Simulation summary

Within detailed balance with unit sticking on rev-vdW-DF2, the BI3/Mo(111) adsorption system (remark: this method missed its lab check on binding energies) is found to have a lg(k_des/s⁻¹) at T = 200 °C of -9.8, a lg(k_des/s⁻¹) at T = 300 °C of -5.4 and a lg(k_des/s⁻¹) at T = 400 °C of -2.4.